First-principles data

Within r²SCAN, LiGaGe2N4 (P21) is found to have a ρ of 5.24 g/cc, an energy relative to competing phases of 3 meV per atom and a cohesive energy per atom of 4.42 eV/atom.
Within r2SCAN+U, Sr₂TaVO₆ (C2) is found to have a ρ of 6.66 g/cc and an energy relative to competing phases of 17 meV per atom.
thallium fluoride (P6₃/mmc) was studied in r2SCAN+rVV10, where its ρ equals 7.41 g/cc, its energy relative to competing phases equals 137 meV per atom and its cohesive energy per atom equals 3.37 eV/atom. As measured, TlF (Pbcm) has a cohesive energy of 582 kJ/mol (heats of formation). As measured, TlF (orthorhombic, Pbcm) has a density of 8.36 g/cm³.
CuCrO(AsO₄) (Pnma) was studied in r²SCAN, where its ρ equals 4.96 g/cc and its cohesive energy per atom equals 4.57 eV/atom.